{"compound": "scheelite-type dysprosium vanadate(001) slab", "system": "5.6 Å thick film", "method": "r²SCAN+SOC", "electron affinity χ [eV]": 5.33}
{"compound": "Ag2S3", "space_group": "Fdd2", "system": "(010) surface, 12.3 Å film", "method": "HISS", "electron affinity χ [eV]": 3.46}
{"compound": "MgZn2S3", "space_group": "Cmc21", "system": "(100) surface, 17.4 Å film", "method": "HISS", "electron affinity χ [eV]": 3.09}
{"compound": "Al₅P₃As₂(010) slab", "space_group": "Cm, #8", "system": "7.8 Å thick film", "method": "PBEsol", "electron affinity χ [eV]": 4.43}